Calculated properties

Task: estimate the r²SCAN result for the (0 4 1) facet of Fe2GaB2 [Cmmm, #65].
Answer: surface energy σ 1.69 J/m^2

Task: estimate the r²SCAN result for the (1 0 3) facet of PdIr2O6 [P42/mnm, #136].
Answer: surface energy σ 1.57 J/m^2